With DFT-LDA, we obtain for YScCuNi (No. 216) (using the YScIrNi cell parameters) an average DOS within approximately ±0.2 eV of the Fermi level of 0.717 states/eV per atom, a mean carrier speed at the Fermi energy of 4.522 10⁵ m/s and a maximum atom-resolved spin moment of 0.000 μ_B.